Computed values

Calculations on Si substituting for As in zircon-type ScAsO4 (space group I41/amd) (25% Si) with PBEsol yield a computed maximum bandgap in the neighbourhood of the Fermi energy of 3.498 eV and a computed energy gap between occupied and unoccupied states of 0.000 eV.
With TASK, we obtain for Sn2As2Te5 (space group P-3m1) a computed maximum bandgap in the neighbourhood of the Fermi energy of 0.262 eV and a computed energy gap between occupied and unoccupied states of 0.262 eV.
Calculations on a S_O center (site 1 of 3) in Cr₂GaKO₈ (space group C2/m) (1 of 24 replaced) with AM05 yield a computed maximum bandgap in the neighbourhood of the Fermi energy of 1.528 eV and a computed energy gap between occupied and unoccupied states of 1.528 eV.
In the lab, undoped ZnTe (cubic, F-43m) shows a band gap of 2.26 eV (300 K). With GW (G₀W₀@r²SCAN), we obtain for a Be_Zn center in ZnTe (zinc telluride) (space group P6₄22) (1 of 12 replaced) a computed maximum bandgap in the neighbourhood of the Fermi energy of 1.544 eV and a computed energy gap between occupied and unoccupied states of 1.544 eV.
With HSE06, we obtain for SrHOI (space group C2/m) a computed maximum bandgap in the neighbourhood of the Fermi energy of 4.871 eV and a computed energy gap between occupied and unoccupied states of 4.871 eV.
Calculations on a N_P center (next to 3 Al and 1 In) in Al₂InP₂Sb (space group Cm) (1 of 12 replaced) with r²SCAN0+SOC yield a computed maximum bandgap in the neighbourhood of the Fermi energy of 1.929 eV and a computed energy gap between occupied and unoccupied states of 1.929 eV.
Calculations on a Nb_Hf center in Hf₂LaNaO₆ (space group Imm2) (1 of 8 replaced) with r2SCAN yield a computed maximum bandgap in the neighbourhood of the Fermi energy of 3.206 eV and a computed energy gap between occupied and unoccupied states of 0.463 eV.
With r2SCAN, we obtain for a neutral V_Ga center (site 4 of 6) in AlGa₆InP₈ (space group P1) (32-atom simulation cell) a computed maximum bandgap in the neighbourhood of the Fermi energy of 0.480 eV and a computed energy gap between occupied and unoccupied states of 0.000 eV.
Calculations on orthorhombic lanthanum orthotantalate with M11-L yield a computed maximum bandgap in the neighbourhood of the Fermi energy of 3.912 eV and a computed energy gap between occupied and unoccupied states of 3.912 eV.
In experiments on undoped CdS (greenockite, P63mc), the band gap is 2.4 eV. With HSE06, we obtain for Hg substituting for Cd in wurtzite CdS (space group P63mc) (1 in 18) a computed maximum bandgap in the neighbourhood of the Fermi energy of 2.065 eV and a computed energy gap between occupied and unoccupied states of 2.065 eV.
With r2SCAN, we obtain for Cd₃S₂Te (space group Cm) a computed maximum bandgap in the neighbourhood of the Fermi energy of 0.970 eV and a computed energy gap between occupied and unoccupied states of 0.970 eV.
With r²SCAN+rVV10, we obtain for a Fe_Mn center in thortveitite-type dimanganese diphosphate (space group C2/m) (1 of 8 replaced) (remark: not the ground state) a computed maximum bandgap in the neighbourhood of the Fermi energy of 1.152 eV and a computed energy gap between occupied and unoccupied states of 1.152 eV.